DFT results

At the RPBE on rescaled r2SCAN geometries level, brittle cleavage along a (111) sheet of Sc solutes occupying Ir lattice sites in Ir (iridium) (Fm-3m, No. 225) (scandium sheet concentration 3.91/nm², equivalent to 1 in every 4 primitive planar cells, neutral supercell, split at an interlayer distance of 2.22 Å) (remark: not checked against measurements) shows a change in rigid work of separation per Sc atom relative to the pure crystal of 0.07 eV, an ideal cleavage strength (rigid separation, estimated at the opening where the r2SCAN stress peaks) of 35.1 GPa and a relative change in peak traction compared with the pure crystal, estimated at the r2SCAN peak opening of -5.9 %.